SCAN predicts that alpha-AlBO4Pb has a C33 of 160 GPa, a C44 of 95.0 GPa and a C66 of 62.6 GPa.
r2SCAN+D4 gives tetragonal zircon bismuth vanadate (space group I41/amd, tetragonal) a C33 of 290 GPa, a C44 of 38.2 GPa and a C66 of 9.0 GPa.